Simulation summary

Task: estimate the PBEsol result for the band of the twist of CH2 bonded to C and N (mixed with the rock of CH3 bonded to C; one mode per cell) at the reacting site after the step O-SiMe3* + SiH2(NEt2)2 → O-SiH2(NEt2)* + SiMe3(NEt2) (earlier: SiMe3(NMe2) binds at O-H and loses NMe2 as HNMe2) on α-cristobalite SiO2(101) with 4.9 single silanols per nm² (1.6 nm² cell) (remark: not checked against measurements; the product may have lower forms).
Answer: surface-normal component of the infrared intensity per cell 3.6 km/mol